Crystal	Space group	Case	Method	Remark	Mean free path below which phonons carry 50% of the heat [nm]
rhombohedral indium gallium zinc oxide (ZnInGaO4)	R3m, no. 160	Sc substituting for In, RTA, T = 300 K, defect concentration 1×10²⁰ cm⁻³, charge state 0, ordered model	HSE06 (partly with r2SCAN force constants) + T-matrix and Boltzmann transport	the same calculation in r2SCAN missed its lab check; the real, disordered material conducts heat much less well	160